Calculated properties

At the r2SCAN level, NaAg3Sr2S4 (Cm, no. 8) shows a mean atomic volume of 22.7 Å³ per atom.
According to r2SCAN, In4Ga2As3Sb3 (P3m1, no. 156) (under uniaxial strain of +1% in the [1-100] direction) has a lowest zone-centre optic mode frequency (negative when imaginary) of 25.60 cm^-1.
At the LDA level, Mg3Nb2 (R-3m, no. 166) shows a formation energy from the elements of 0.22 eV atom⁻¹.
According to mTASK, Al3NP2 (P-4m2, no. 115) (remark: doubtful) has a directionally averaged hole effective mass (harmonic mean) of 0.462 m_e.